Compound  Space group  Method  Remark  Energy of formation [eV per atom]
rhombohedral Ba$_{8}$Ir$_{4}$CuAu$_{3}$  R3m  PET-OMat-S (machine-learned potential)  -  -0.25
hexagonal W$_{4}$Mo$_{3}$C$_{7}$  P$\bar{6}$m2  HSE06  -  -0.20
tetragonal AuSn$_{5}$Sb$_{4}$  I4/mmm  SG4  doubtful: it includes the strain energy of another functional's geometry  -0.06
Sc5Co4Pd  P4/mmm  LDA  doubtful: it includes the strain energy of another functional's geometry  -0.51
BaAuSn3  I4mm  optB86b-vdW  doubtful: it includes the strain energy of another functional's geometry  -0.58
tetragonal BaZrIr  P4/nmm  vdW-DF3-opt1  doubtful: it includes the strain energy of another functional's geometry  -0.52
orthorhombic MgPb$_{2}$SSe$_{2}$  Imm2  LDA  doubtful: it includes the strain energy of another functional's geometry  -0.76
monoclinic Cu$_{2}$SbTe$_{3}$  Cc  PBEsol  -  0.03